compound, space group, case, functional, remark, result
pair of neutral Sc and Mo atoms in vacuum, -, "lowest-energy electronic solution found, vs. two non-interacting atoms", scalar-relativistic Hartree-Fock, not checked against measurements, potential energy of interaction with the atoms 1.2 Å apart 49.94 eV; potential energy of interaction with the atoms 1.3 Å apart 32.76 eV; potential energy of interaction with the atoms 1.4 Å apart 21.63 eV; potential energy of interaction with the atoms 1.5 Å apart 14.31 eV; potential energy of interaction with the atoms 1.6 Å apart 9.821 eV; potential energy of interaction with the atoms 1.8 Å apart 5.377 eV
LaIrGe, I41md, r2SCAN structure, r2SCAN + Boltzmann transport with a constant mean free path, not checked against measurements, "orbital contribution to the transverse MR ratio (3-axis avg., B·λ = 100 T·nm) 1.4 %; orbital contribution to the transverse MR ratio (3-axis avg., B·λ = 1000 T·nm) 35 %; orbital LMR at B × MFP = 100 T nm (mean of three axes) 0.55 %; orbital LMR at B × MFP = 1000 T nm (mean of three axes) 7.6 %"